First-principles data

bare (111) face of Pt, one impact of a neutral 4 eV Xe atom, incidence angle 45° from the surface normal, impact parameters 1.37 and 0.74 Å to two top-layer Pt atoms, slab at 0 K, at peak force on the projectile / r²SCAN molecular dynamics (remark: one trajectory, not a mean) / force on the projectile: 7.4 eV/Å / distance from the projectile to the nearest Pt atom: 2.27 Å / depth of the projectile (below the host's highest atom, negative above it): -2.14 Å / kinetic energy of the projectile: 2.05 eV
bare (100) face of W, one impact of a neutral 15 eV He atom, incident along the normal, on a line that passes 1.81 Å from W at the top and 1.89 Å from W at the top, slab at 0 K, at the moment of the greatest force on the projectile / r²SCAN molecular dynamics (remark: one trajectory, not a mean) / force on the projectile: 26.4 eV/Å / distance from the projectile to the nearest W atom: 1.25 Å / depth of the projectile (below the host's highest atom, negative above it): 5.55 Å / kinetic energy of the projectile: 1.98 eV